According to LAK on r²SCAN geometries, a Zn atom (bonded to 5 O; 3.98 Å from the defect) at interstitial H (charge -1; as a hydroxyl; nearest metals In at 2.5 Å, Ga at 2.6 Å, Ga at 2.7 Å, In at 2.8 Å and Ga at 2.9 Å) in amorphous InGaZnO₄ (a-InGaZnO₄) (remark: such values missed their lab check; a learned potential made the glass; metals trap two of the electrons, and in HSE06 such forms are almost never as stable as charge +1; the sign means little, as η is near 1) has a quadrupole coupling C_Q of ⁶⁷Zn of 40.8 MHz.